An interstitial palladium atom in paratellurite (TeO2) was studied in r2SCAN (remark: the spin is unsure; a lower state may be missing), where its local moment on the Pd atom (charge +1, in its PAW sphere) equals 0.60 μB.